DFT results

| formula | system | theory | remark | strain energy relative to the stress-free cell [meV per formula unit] | mean in-plane stress (positive if tensile) [GPa] |
|---|---|---|---|---|---|
| anatase-structured TiO₂ | (101) epitaxial film at a biaxial misfit strain of -3%, C2/m phase | DFT (LDA) | not checked against measurements | 53.7 | -8.2 |